Simulation summary

With BEEF-vdW (VASP, free layers: 2, k points: 12, layers: 4), we obtain for oxygen on a monolayer of Co on Ni(111) at +1% strain an O adatom adsorption energy (1/4 ML) of -2.48 eV.